MgMoO₃ (C2/m, #12) | HSE06 with spin-orbit coupling | minimum direct gap minus fundamental gap from HSE06 with spin-orbit coupling 0.06 eV | HSE06 band gap reduction due to spin-orbit coupling -0.01 eV
Pb₃Ta₂Nb₂O₁₃ (Cm, #8) | HSE06 with spin-orbit coupling | minimum direct gap minus fundamental gap from HSE06 with spin-orbit coupling 0.01 eV | HSE06 band gap reduction due to spin-orbit coupling 0.19 eV